DFT results

| Crystal | System | Functional | Remark | Quadrupole coupling C_Q of ¹¹⁵In [MHz] | Field-gradient asymmetry η |
|---|---|---|---|---|---|
| amorphous InGaO_x (In/Ga = 2/1) | In atom (neighbours O at 2.08, 2.09, 2.14 and 2.19 Å; H at 1.83 Å; nearest metal In at 3.29 Å; 1.83 Å from the defect) at two interstitial H from a split H2 (charge 0; as one H on metal and a hydroxyl; the metals nearest to either H are In at 1.8 Å, Ga at 2.6 Å, In at 2.7 Å, In at 2.7 Å and In at 2.8 Å) | r²SCAN | such values missed their lab check, which had only other elements; a learned potential made the glass | 247 | 0.44 |